{"formula": "Co6CaAs4", "sg": "P-6m2, no. 187", "case": "substitutional Ir impurity at the Co site (11-fold site), site fraction 1/18", "xc": "HSE12s", "density of states within about 0.4 eV of the Fermi level [states/eV per atom]": 0.264}